DFT results

Y2Ag2MgSn (P3m1, No. 156), (1+1) SL
functional: PET-MAD-S 1.6 (machine-learned potential)
elastic Debye temperature: 242.7 K

Cd2AsBr, 2D sheet, 180°-twisted bilayer, Cd-on-Cd stacking
functional: HSE06
calculated smallest direct gap: 0.260 eV

ordered In0.5Ga0.5Se, 2D sheet, bilayer, 0° twist, Se atop In
functional: PBE0@PBE
remark: doubtful
ionization energy: 6.41 eV

InScSTe2, sheet
functional: MACE-MPA-0 (machine-learned potential)
remark: doubtful: it includes the strain energy of another functional's geometry
formation energy: -0.89 eV per atom

ordered Ta0.5Nb0.5Sb2 (P2/m, No. 10), (1+1) SL
functional: PET-OMAD-S (machine-learned potential)
volume: 22.2 Å³ per atom

PtSSe, 2D sheet
functional: PBE+D3(BJ)
formation energy: -0.26 eV per atom

NiPd (P-6m2), 3 + 3 superlattice
functional: PBE
remark: doubtful
magnetic moment: 0.49 μB per atom

platinum disulphide, 2D sheet
functional: MS2
ionization energy: 6.60 eV